OFR2 gives SnCuHf (#186) (remark: doubtful: it includes the strain energy of another functional's geometry) a heat of formation of -0.3 eV/atom.
HSE06 hybrid DFT predicts that NaGeO (#139) (remark: doubtful: it includes the strain energy of another functional's geometry) has a heat of formation of -1.0 eV/atom.
SevenNet-l3i5 (machine-learned potential) gives Bi3AuPd4Ba2 (#115) a heat of formation of -0.6 eV/atom.
MACE-MPA-0 (machine-learned potential) predicts that NbSrAsO2 (#123) has a heat of formation of -1.9 eV/atom.
optB88-vdW gives Sb4As2SeS2 (#2) (ordered, space group P-1) (remark: doubtful: it includes the strain energy of another functional's geometry) a heat of formation of -0.2 eV/atom.
DFT-LDA predicts that GaFe2U2 (#127) has a heat of formation of -0.2 eV/atom.
DFT (PBEsol) predicts that Sn5STe4 (#166) has a heat of formation of -0.3 eV/atom.
HSE06 hybrid DFT gives Ca3Au2Mg2Sb4 (P-3m1) (remark: doubtful: it includes the strain energy of another functional's geometry) a heat of formation of -0.9 eV/atom.
DFT (PBEsol) gives Ni3Te4 (C2/m) a heat of formation of -0.3 eV/atom.
vdW-DF2 predicts that TaLaSr2O6 (#12) (remark: doubtful: it includes the strain energy of another functional's geometry) has a heat of formation of -3.5 eV/atom.
r2SCAN meta-GGA predicts that RuCs3O4 (#139) (remark: doubtful) has a heat of formation of -1.4 eV/atom.
PET-OMAD-S+D3(BJ) (machine-learned potential) gives BiSbS4 (#1) (P1 site ordering, fraction of unlike pairs = 60%) a heat of formation of -0.4 eV/atom.